[RPBE] Cl-decorated (213̄1) twin boundary in hcp Ru, one solute atom per 0.93 nm² (remark: only its sign in r2SCAN was checked against measurements): Rice-Wang change in work of separation per solute atom, solute left in its as-cleaved position (negative if embrittling) = -3.62 eV
[RPBE] Mn on the Si site at the coincidence interface between tetragonal MoSi₂(110) and Ta-terminated TaN(0001) in the WC structure, one solute atom per 0.71 nm², matched at 4:9 surface cells, rotated by 0.1°, TaN strained by 2.8% and 2.5% (remark: the same calculation in r2SCAN missed its lab check; an idealized interface, with no sites tried inside the TaN; the conductor would break within itself first): Rice-Wang change in cleavage work per impurity atom (negative when embrittling), impurity left on the MoSi₂ side of the cleaved interface = -0.27 eV
[RPBE] fcc Cu Σ13 (510)[001] symmetric tilt grain boundary containing Ta, one solute atom per 0.98 nm² (remark: only its sign in r2SCAN was checked against measurements): ΔW_sep per solute atom (Rice-Wang), solute at the most stable site of either fracture surface, negative for embrittlement = 0.46 eV
[r2SCAN meta-GGA] Mg substituting for Ni at the coincidence interface of NiAl(110) with O-terminated α-quartz SiO2(0001), one solute atom per 1.74 nm², matched at 15:8 surface cells, rotated by 30°, SiO2 strained by 2.9% and 0.8% (remark: this method missed its lab check; an idealized interface, with no sites tried inside the SiO2; the partner has distorted; the conductor would break within itself first; the fracture surfaces are metastable; the bare oxygen-rich face may have a lower form): Rice-Wang change in cleavage work per impurity atom (negative when embrittling), impurity left on the NiAl side of the cleaved interface = 0.03 eV, solute-induced change in the work of separation per unit area, with the solute left on the NiAl fracture surface = 0.00 J/m²
[r2SCAN meta-GGA] NiAl (CsCl prototype), Σ5 (210)[001] symmetric tilt GB, Mn on Ni site, one solute atom per 0.73 nm² (remark: not checked against measurements; the host has moments that may be an artifact): ΔW_sep per solute atom (Rice-Wang), solute at the most stable site of either fracture surface, negative for embrittlement = -0.90 eV, ΔW_sep per unit area with the solute on its preferred fracture surface, at the most stable site = -0.20 J/m², surface segregation energy from a substitutional site in bulk NiAl, solute at its most stable site on either fracture surface (negative if bound) = -1.44 eV
[r2SCAN meta-GGA] interstitial B at the coincidence interface of Si-terminated CoSi2(111) with bcc Ta(110), one solute atom per 1.22 nm², matched at 5:8 surface cells, rotated by 24.7°, Ta strained by 0.5% and -1.5% (remark: this method missed its lab check; an idealized interface, with no sites tried inside the Ta; it's nearly two separate defects in one place; on the faces it's nearly two separate defects; the conductor would break within itself first): Rice-Wang change in cleavage work per impurity atom (negative when embrittling), impurity left on the CoSi₂ side of the cleaved interface = -0.09 eV, solute-induced change in the work of separation per unit area, with the solute left on the CoSi₂ fracture surface = -0.01 J/m²
[rev-vdW-DF2] Ni replacing Si at the bilayer graphene/C54 TiSi₂(001) coincidence interface, one solute atom per 0.59 nm², matched at 1:4 surface cells, rotated by 0.1°, graphene strained by -2.8% and -3.4%, with a the shortest axis and c the longest (remark: the same calculation in r2SCAN missed its lab check; an idealized interface, with no sites tried inside the graphene; the fracture surfaces are metastable): Rice-Wang change in cleavage work per impurity atom (negative when embrittling), impurity left on the TiSi₂ side of the cleaved interface = 0.11 eV
[RPBE] Sb substitution for Si at the (103)[010] symmetric tilt GB in C11b-type MoSi₂, one solute atom per 0.99 nm² (remark: not checked against measurements): ΔW_sep per solute atom (Rice-Wang), solute at the most stable site of either fracture surface, negative for embrittlement = -2.28 eV